DFT results

- SrSnF6 (R-3), on the lattice of BaSnF6: DFT (LDA) calculated E_g (direct) 4.482 eV